the gas-phase reaction TiF3(OH) → TiF3 + OH was studied in ωB97M-V//PBE0-D3(BJ) (remark: not checked against measurements), where its bond dissociation enthalpy (BDE) at 298 K equals 431.7 kJ mol⁻¹, its reaction free energy at 298 K and 1 bar equals 390 kJ mol⁻¹, its reaction free energy at 500 K and 1 bar equals 362 kJ mol⁻¹ and its reaction free energy at 700 K and 1 bar equals 334 kJ mol⁻¹.
the gas-phase reaction GaH2(NHMe) → GaH2 + NHMe was studied in r²SCAN-D4//PBE0-D3(BJ) (remark: not checked against measurements), where its bond dissociation enthalpy (BDE) at 298 K equals 342.0 kJ mol⁻¹.
the gas-phase reaction B(iPr)3 → B(iPr)2 + iPr was studied in r²SCAN-D4//PBE0-D3(BJ) (remark: not checked against measurements), where its bond dissociation enthalpy (BDE) at 298 K equals 360.4 kJ mol⁻¹.
Within PBE0-D3(BJ), the gas-phase reaction AgBr → Ag + Br is found to have a bond dissociation enthalpy (BDE) at 298 K of 269.3 kJ mol⁻¹ and a ΔS(298 K, 1 bar) for the reaction of 91 J/(mol K).
the gas-phase reaction TaCl2(NMe2)3 → TaCl(NMe2)3 + Cl was studied in ωB97M-V//PBE0-D3(BJ), where its bond dissociation enthalpy (BDE) at 298 K equals 400.4 kJ mol⁻¹, its reaction free energy at 298 K and 1 bar equals 356 kJ mol⁻¹, its reaction free energy at 500 K and 1 bar equals 327 kJ mol⁻¹ and its reaction free energy at 700 K and 1 bar equals 299 kJ mol⁻¹.
Within ωB97M-V//PBE0-D3(BJ) in PySCF, the gas-phase reaction Cu(dmap) → Cu + dmap (dmap: 1-dimethylamino-2-propoxo) (remark: not checked against measurements) is found to have a bond dissociation enthalpy (BDE) at 298 K of 303.2 kJ mol⁻¹.
Within PBE0-D3(BJ), the gas-phase reaction Mo(iPrCp)2H2 → Mo(iPrCp)H2 + iPrCp (remark: not checked against measurements; a ground state's spin is unsure) is found to have a bond dissociation enthalpy (BDE) at 298 K of 477.3 kJ mol⁻¹ and a ΔS(298 K, 1 bar) for the reaction of 266 J/(mol K).
Within ωB97M-V//PBE0-D3(BJ), the gas-phase reaction LaCl2(SMe) → LaCl2 + SMe (remark: not checked against measurements) is found to have a bond dissociation enthalpy (BDE) at 298 K of 371.6 kJ mol⁻¹, a reaction free energy at 298 K and 1 bar of 327 kJ mol⁻¹, a reaction free energy at 500 K and 1 bar of 294 kJ mol⁻¹ and a reaction free energy at 700 K and 1 bar of 261 kJ mol⁻¹.
Within PBE0-D3(BJ), the gas-phase reaction Ni(dmp)2 → Ni(dmp) + dmp (dmp: 3-dimethylaminopropyl) (remark: not checked against measurements) is found to have a bond dissociation enthalpy (BDE) at 298 K of 282.1 kJ mol⁻¹ and a ΔS(298 K, 1 bar) for the reaction of 254 J/(mol K).
Within CCSD(T)//PBE0-D3(BJ), the gas-phase reaction InMe2(NEt2) → InMe(NEt2) + Me (remark: not checked against measurements) is found to have a bond dissociation enthalpy (BDE) at 298 K of 266.0 kJ mol⁻¹.
the gas-phase reaction IrCp(CO)(OH2) → IrCp(CO) + H2O was studied in PBE0-D3(BJ) (remark: not checked against measurements; a ground state's spin is unsure), where its bond dissociation enthalpy (BDE) at 298 K equals 75.4 kJ mol⁻¹ and its ΔS(298 K, 1 bar) for the reaction equals 153 J/(mol K).
the gas-phase reaction GaMe2(dmp) → GaMe2 + dmp (dmp: 3-dimethylaminopropyl) was studied in r²SCAN-D4//PBE0-D3(BJ) (remark: not checked against measurements), where its bond dissociation enthalpy (BDE) at 298 K equals 349.9 kJ mol⁻¹.
the gas-phase reaction Zr(NMe2)3(SH) → Zr(NMe2)3 + SH was studied in r²SCAN-D4//PBE0-D3(BJ) (remark: not checked against measurements), where its bond dissociation enthalpy (BDE) at 298 K equals 394.5 kJ mol⁻¹.
the gas-phase reaction YCl → Y + Cl was studied in r²SCAN-D4//PBE0-D3(BJ) (remark: not checked against measurements), where its bond dissociation enthalpy (BDE) at 298 K equals 508.8 kJ mol⁻¹.
Within PBE0-D3(BJ), the gas-phase reaction GaMe → Ga + Me (remark: not checked against measurements) is found to have a bond dissociation enthalpy (BDE) at 298 K of 255.9 kJ mol⁻¹ and a ΔS(298 K, 1 bar) for the reaction of 112 J/(mol K).
the gas-phase reaction BiMe2(NiPr2) → BiMe2 + NiPr2 was studied in ωB97M-V//PBE0-D3(BJ) (remark: not checked against measurements), where its bond dissociation enthalpy (BDE) at 298 K equals 171.9 kJ mol⁻¹, its reaction free energy at 298 K and 1 bar equals 114 kJ mol⁻¹, its reaction free energy at 500 K and 1 bar equals 75 kJ mol⁻¹ and its reaction free energy at 700 K and 1 bar equals 36 kJ mol⁻¹.
Within r²SCAN-D4//PBE0-D3(BJ), the gas-phase reaction WCl5(NEtMe) → WCl5 + NEtMe (remark: not checked against measurements; spin-orbit coupling is treated only roughly) is found to have a bond dissociation enthalpy (BDE) at 298 K of 210.5 kJ mol⁻¹.
Within CCSD(T)//PBE0-D3(BJ), the gas-phase reaction Mn(MeCp)(CO)3 → Mn(CO)3 + MeCp (remark: not checked against measurements; a ground state's spin is unsure; a large T1 diagnostic) is found to have a bond dissociation enthalpy (BDE) at 298 K of 537.5 kJ mol⁻¹.
Within CCSD(T)//PBE0-D3(BJ), the gas-phase reaction HfCpMe3 → HfCpMe2 + Me (remark: not checked against measurements) is found to have a bond dissociation enthalpy (BDE) at 298 K of 326.2 kJ mol⁻¹.
the gas-phase reaction Ti(OMe)3(OiPr) → Ti(OMe)3 + OiPr was studied in PBE0-D3(BJ) (remark: not checked against measurements), where its bond dissociation enthalpy (BDE) at 298 K equals 382.0 kJ mol⁻¹ and its ΔS(298 K, 1 bar) for the reaction equals 209 J/(mol K).
Within CCSD(T)//PBE0-D3(BJ), the gas-phase reaction WF5Br → WF5 + Br is found to have a bond dissociation enthalpy (BDE) at 298 K of 247.6 kJ mol⁻¹.
the gas-phase reaction Zr(MeCp)F3 → Zr(MeCp)F2 + F was studied in ωB97M-V//PBE0-D3(BJ) (remark: not checked against measurements), where its bond dissociation enthalpy (BDE) at 298 K equals 627.5 kJ mol⁻¹, its reaction free energy at 298 K and 1 bar equals 584 kJ mol⁻¹, its reaction free energy at 500 K and 1 bar equals 555 kJ mol⁻¹ and its reaction free energy at 700 K and 1 bar equals 527 kJ mol⁻¹.
Within ωB97M-V//PBE0-D3(BJ), the gas-phase reaction HfCpCl3 → HfCpCl2 + Cl (remark: not checked against measurements) is found to have a bond dissociation enthalpy (BDE) at 298 K of 489.5 kJ mol⁻¹, a reaction free energy at 298 K and 1 bar of 443 kJ mol⁻¹, a reaction free energy at 500 K and 1 bar of 411 kJ mol⁻¹ and a reaction free energy at 700 K and 1 bar of 380 kJ mol⁻¹.
Within ωB97M(2)//PBE0-D3(BJ), the gas-phase reaction ScCl2(NEt2) → ScCl2 + NEt2 (remark: not checked against measurements) is found to have a bond dissociation enthalpy (BDE) at 298 K of 380.3 kJ mol⁻¹.